{"compound": "Sr2CaNi9", "space_group": "R-3m", "method": "DFT-r2SCAN", "distance between nearest nickel atoms [Å]": 2.38, "distance between the nearest calcium and nickel atoms [Å]": 2.90, "distance between the nearest strontium and nickel atoms [Å]": 2.94}
{"compound": "Sc2HfS5", "space_group": "Cmcm", "method": "DFT-r2SCAN", "distance between the nearest hafnium and sulfur atoms [Å]": 2.45, "distance between the nearest scandium and sulfur atoms [Å]": 2.48}
{"compound": "YCu3Pd4O12", "space_group": "Im-3", "method": "DFT-r2SCAN", "distance between the nearest copper and oxygen atoms [Å]": 1.93, "distance between the nearest palladium and oxygen atoms [Å]": 2.02, "distance between the nearest yttrium and oxygen atoms [Å]": 2.57}
{"compound": "VCoNiPt", "space_group": "Pmmm", "method": "DFT-r2SCAN", "distance between the nearest nickel and platinum atoms [Å]": 2.57, "distance between the nearest vanadium and cobalt atoms [Å]": 2.57}